Calculated properties

| Compound | Space group | Case | Theory | Remark | Result |
|---|---|---|---|---|---|
| PtTl2F6 | P-3m1 | - | PBEsol | doubtful: two programs disagree under PBEsol | extinction coefficient at 193 nm 1.086 |
| monoclinic K4Te3Se | Pm, No. 6 | - | PBEsol | - | extinction coefficient at 193 nm 1.667 |
| monoclinic HI3 | P21/m, No. 11 | - | LDA | - | extinction coefficient at 193 nm 1.079 |
| monoclinic BaSb3 | P21/c, No. 14 | - | PBEsol | - | extinction coefficient at 193 nm 1.957 |
| CsCl-type TaRu | - | - | PBEsol | doubtful: two programs disagree under PBEsol | extinction coefficient at 193 nm 3.231 |
| CsYbF3 | Pm-3m | - | HSE06+BSE | - | extinction coefficient at 193 nm 0.000 |
| cubic Pb2FeH6 | Fm-3m, No. 225 | - | PBEsol | - | extinction coefficient at 193 nm 2.756; birefringence (extraordinary less ordinary index) 0.000 |
| orthorhombic Ba3CdO4 | Amm2, No. 38 | - | PBEsol | - | extinction coefficient at 193 nm 0.887 |
| tetragonal CaBiSe2F | P4/nmm, No. 129 | - | PBEsol | - | extinction coefficient at 193 nm 1.745 |
| BaTeF6 | C2 | - | PBEsol | doubtful | extinction coefficient at 193 nm 0.654 |
| cubic Ti3Pb | Pm-3m, No. 221 | - | r2SCAN | - | extinction coefficient at 193 nm 2.625 |
| SrB2O4 | Cccm | - | PBEsol | - | extinction coefficient at 193 nm 0.048 |
| monoclinic LiSeAsS | Cm, No. 8 | - | LDA | - | extinction coefficient at 193 nm 1.846 |
| 2H-YCuO2 | P63/mmc, No. 194 | (0001)-plane biaxial strain: -4.5% | r2SCAN | doubtful: two programs disagree under PBEsol | extinction coefficient at 193 nm 0.705 |
| orthorhombic PbHfSe3 | Amm2, No. 38 | - | PBEsol | doubtful: two programs disagree under PBEsol | extinction coefficient at 193 nm 1.795 |
| LiBSe2 | I-42d | - | PBEsol | - | extinction coefficient at 193 nm 2.303 |
| monoclinic NaZrPO5 | C2/c, No. 15 | (001)-plane biaxial strain: +3.6% | r2SCAN | doubtful | extinction coefficient at 193 nm 0.806 |
| tetragonal HfTiGe2O8 | I-4, No. 82 | (001)-plane biaxial strain: +1.6% | r2SCAN | doubtful: two programs disagree under PBEsol | extinction coefficient at 193 nm 1.211 |
| trigonal TlAlW2O8 | P-3m1, No. 164 | - | PBEsol | doubtful: two programs disagree under PBEsol | extinction coefficient at 193 nm 1.023 |
| tetragonal CsSrBi | P4/nmm, No. 129 | - | HLE16 | - | extinction coefficient at 193 nm 1.016; long-wavelength refractive index (mean over directions) 2.365 |
| trigonal Sr2TeI2 | P-3m1, No. 164 | - | rev-vdW-DF2 | - | extinction coefficient at 193 nm 1.771 |